Cd2Hg2ZnSe5 (Cm), -1.5% biaxial strain in the (001) plane by PET-OMAD-S (machine-learned potential) -> lowest q = 0 optical phonon frequency ν_opt (minus sign if imaginary) 19.62 cm^-1
rhombohedral Lu2InSe (R-3m, #166) by PET-MAD-S 1.6 (machine-learned potential) -> bulk modulus K 64 GPa
rhombohedral Na3Ag3As2 (R-3m, #166) by RS-DDH+SOC -> theoretical band gap 0.69 eV
Pb2HfNbO6 (R3m) by HSE06 -> lowest q = 0 optical phonon frequency ν_opt (minus sign if imaginary) -46.10 cm^-1
Nb2PtAu (P4/mmm) by HSEsol+SOC -> theoretical band gap 0.00 eV
hexagonal BaZnBO3F (P-6, #174), +3% biaxial strain in the (11-20) plane by HSE06+BSE -> RI at 589 nm (incl. excitons) 1.797
IrIn6 (P4/mmm) by PBEsol -> lowest q = 0 optical phonon frequency ν_opt (minus sign if imaginary) 32.18 cm^-1
tetragonal Cs2MoOF5 (I4mm, #107), -3.6% biaxial strain in the (001) plane, other dimensions held by PBEsol0 -> lowest q = 0 optical phonon frequency ν_opt (minus sign if imaginary) 63.89 cm^-1
tetragonal LaHfCu2 (P4/mmm, #123) by HISS -> lowest q = 0 optical phonon frequency ν_opt (minus sign if imaginary) 65.89 cm^-1
tetragonal AcSBr (P4/nmm, #129), +2.4% uniaxial strain along [001] by r2SCAN -> a 5.102 Å, length of lattice vector c 7.515 Å, density ρ 5.754 g/cc, mean NN distance 3.112 Å, shortest S nearest-neighbour distance 2.975 Å, longest S–neighbour distance in the first coordination sphere 2.975 Å
tetragonal TiNbZn2 (P4/mmm, #123) by PET-MAD-S 1.6 (machine-learned potential) -> lowest q = 0 optical phonon frequency ν_opt (minus sign if imaginary) 161.9 cm^-1
trigonal Cd2Mg4S3Se3 (P3m1, #156) by PET-MAD-S 1.6 (machine-learned potential) -> lowest q = 0 optical phonon frequency ν_opt (minus sign if imaginary) 26.66 cm^-1
tetragonal HfAsBi (P4/nmm, #129) by TM -> ΔHf -0.26 eV per atom
tetragonal NbVF6 (I4/mmm, #139) by AM05 -> density of electronic states g(E) within roughly 0.4 eV on either side of the Fermi level 0.529 states/eV per atom, maximum atom-resolved spin moment 2.269 μB
NiTa2S6 (P42/mnm) by r2SCAN -> volume 19.0 Å^3/atom
orthorhombic Ca2GeP2 (Cmc21, #36) by PBEsol -> ΔHf -0.84 eV per atom